Computed values

Hf3Se4Te2 [P3m1, #156] was studied in rVV10, where its average volume per atom equals 27.6 A^3/atom.
ZrTaTi2Si4 [Pmm2, #25] was studied in DFT-PBEsol, where its average volume per atom equals 15.3 A^3/atom.